Calculated properties

C18H8N4O2 [P21/c], at 2 GPa
functional: HSE06+D3(BJ)
calculated electronic band gap: 2.37 eV

Y₃CuSe₆ [P-1], under uniaxial strain of +3% in the [001] direction
functional: optB88-vdW
calculated electronic band gap: 0.00 eV

Ga₂Se₂Te [I4₁md], biaxial ε∥ = +1.5%, (001) plane
functional: PBEsol+D3
remark: doubtful: the result may owe much to the strain of another method's geometry
calculated electronic band gap: 1.63 eV

Mg₄RhNi₂Ag [R-3m]
functional: PBEsol
calculated electronic band gap: 0.00 eV